Computed values

Compound	Space group	Theory	d ln M/d ln V	Bulk modulus [GPa]
CoLa₄Pd₃	Pmm2, #25	r2SCAN	3.03	61.8
Fe3Ni	Cmmm	r2SCAN	0.54	180
F₃Fe₄O₅	P1, #1	r2SCAN+U	0.20	133
Ti₃Zn₇	C2/m, #12	r2SCAN	7.91	108
InMnRh₂	Fm3̄m, #225	r2SCAN	0.36	174
NiRhSr₂	R3m, #160	r2SCAN+rVV10	-1.58	25.5
CrP2O7	C2	r2SCAN+U	1.07	128
IrNi₂Pd	P4/mmm, #123	r2SCAN	2.32	228
CoIn₅Sr	P4/mmm, #123	r2SCAN	2.88	51.0
Cr₃Pt₁₂Ta	P4/mmm, #123	r2SCAN	0.70	245
Co₆P₄Ti	P6̄m2, #187	r2SCAN	0.90	230
Sr3Ca2Mg4	P-3m1	r2SCAN	-1.96	20.4
IrO₆Sr₂Zr	Fm3̄m, #225	r2SCAN	0.13	185
Co₄TaTi₅	P4/mmm, #123	r2SCAN	1.98	159
MnRh₆Zn₅	Cmmm, #65	r2SCAN	0.94	191
ZrNiRhIr	Pmmm	r2SCAN	7.81	224
Ni₂ScY₂	C2/m, #12	r2SCAN	0.21	70.1
Fe₃Ir₈	C2/m, #12	r2SCAN	0.80	301
Fe₈ScZr₃	R3m, #160	r2SCAN	1.08	133
NiRh₂Sc	P4/mmm, #123	r2SCAN	11.1	182
Mn3Ir4Ga	Pmmm	r2SCAN	0.37	234
TaFe6P4	P-6m2	r2SCAN	3.12	156
BiNi4O8	R-3	r2SCAN+U	0.34	121
delta-HgTi₃	-	r2SCAN	0.34	115